Calculated properties

compound & space group & case & method & result \\
\hline
InAsO4 & P3121 & +2.4% biaxial strain in the (0001) plane, other dimensions held & PBEsol & mean nearest-neighbor separation 1.774 angstrom; min. O–1NN distance 1.720 angstrom; maximum first-shell bond length around oxygen 1.720 angstrom \\
rhombohedral Rh3Te8 & R-3 & -2.25% uniaxial strain along [1-100], other dimensions held & PBEsol & mean nearest-neighbor separation 2.623 angstrom; min. Te–1NN distance 2.615 angstrom; maximum first-shell bond length around tellurium 2.880 angstrom \\